DFT results

| Compound | Symmetry | System | Functional | Density-of-states mass of the electrons in HSE06 [mₑ] |
|---|---|---|---|---|
| SrSO4 | I41/a | - | HSE06 with spin-orbit coupling where it matters, at 300 K | 0.45 |
| CdAs2O6 | P-31m | - | HSE06 with spin-orbit coupling where it matters, at 300 K | 0.30 |
| 3R-AgScO2 | - | - | HSE06 with spin-orbit coupling where it matters, at 300 K | 0.77 |
| SrC2 | P3121 | - | HSE06 with spin-orbit coupling where it matters, at 300 K | 1.35 |
| Mg2CdO3 | P-3m1 | - | HSE06 with spin-orbit coupling where it matters, at 300 K | 0.33 |
| monoclinic TaIO5 | Pm | - | HSE06 with spin-orbit coupling where it matters, at 300 K | 0.87 |
| rhombohedral magnesium hafnium oxide MgHfO3 | R3c | - | HSE06 with spin-orbit coupling where it matters, at 300 K | 0.81 |
| monoclinic ordered SrGe0.25Si0.75O4H2 | P2 | carriers: electrons | HSE06 with spin-orbit coupling where it matters, at 300 K | 0.47 |
| Sc2Ga4O9 | C2/m | carriers: electrons | HSE06 with spin-orbit coupling where it matters, at 300 K | 0.41 |
| BaGe4O9 | P321 | - | HSE06 with spin-orbit coupling where it matters, at 300 K | 0.38 |
| tetragonal InGa14Sb3As12 | I-4 | carriers: electrons | HSE06 with spin-orbit coupling where it matters, at 300 K | 0.06 |
| rock-salt BaO | Fm-3m | - | HSE06 with spin-orbit coupling where it matters, at 300 K | 1.16 |
| triclinic indium hafnium oxide In4Hf3O12 | P-1 | carriers: electrons | HSE06 with spin-orbit coupling where it matters, at 300 K | 0.35 |
| orthorhombic InPO4 | Pnma | carriers: electrons | HSE06 with spin-orbit coupling where it matters, at 300 K | 0.46 |
| hexagonal PbAs2O6 | P63/mcm | - | HSE06 with spin-orbit coupling where it matters, at 300 K | 0.37 |